crystal	case	theory	remark	standard ΔG at 25 °C [kJ mol⁻¹]
aqueous conversion of [In(C6H5O7)(H2O)4] (capped octahedral, singlet, ligand bound by 1 alcohol O and 2 carboxyl O, protonated at carboxyl O) to [In(C6H5O7)(H2O)3] (octahedral, singlet, ligand bound by 1 alcohol O and 2 carboxyl O, protonated at carboxyl O)	balanced by liquid water; ligand, in any protonation state: citrate	ωB97M-V/SMD//B3LYP-D4 with 12 explicit outer waters and a learned potential's vibrations	not checked against measurements; unsure by about 10 kJ/mol	14.0
aqueous conversion of [AsO2(HO2)2(OH)]²⁻ (trigonal bipyramidal, singlet, ligand bound by 2 O, protonated at O ×2) to [AsO(HO2)2(OH)3]²⁻ (octahedral, singlet, ligand bound by 2 O, protonated at O ×2)	balanced by liquid water; ligand, in any protonation state: peroxide	PBE0-D3(BJ)/SMD//B3LYP-D4 with no outer waters	not checked against measurements	24.2
aqueous conversion of [Sr(C6H5O7)(H2O)5]⁻ (dodecahedral, singlet, ligand bound by 1 alcohol OH and 2 carboxyl O, protonated at coordinated alcohol O) to [Sr(C6H5O7)(H2O)6]⁻ (square antiprismatic, singlet, ligand bound by 2 carboxyl O, protonated at alcohol O)	balanced by liquid water; ligand, in any protonation state: citrate	PBE0-D3(BJ)/SMD//B3LYP-D4 with no outer waters	not checked against measurements	15.1
aqueous conversion of [In(C7H5O2)(H2O)5]²⁺ (octahedral, singlet, ligand bound by 1 carboxyl O) to [In(C7H5O2)(H2O)4]²⁺ (octahedral, singlet, ligand bound by 2 carboxyl O)	balanced by liquid water; ligand, in any protonation state: benzoate	ωB97M-V/SMD//B3LYP-D4 with no outer waters	not checked against measurements	12.0